When SnCdCu2S2Se2 (#5) is calculated with SOGGA (remark: without LO-TO splitting), the highest zone-center phonon is 324 cm-1.
When PtSnHf2Se8 (#10) is calculated with HSE06+D3(BJ), the volume is 23.3 Å³/atom.
When Pt4ScHfMg2Sr2 (#21) is calculated with MACE-MPA-0 (machine-learned potential), the volume is 23.1 Å³/atom.
We ran SevenNet-0 (machine-learned potential) on ordered In0.5Al0.5P0.25As0.75 (#160) and found that its volume is 25.6 Å³/atom.